First-principles data

Sn3SiS2Se6 in P-3m1, No. 164 was studied in DFT (PBEsol) (remark: doubtful: the gap is so narrow that the bands may be inverted), where its hole mass (harmonic mean over directions) equals 1.208 m_e.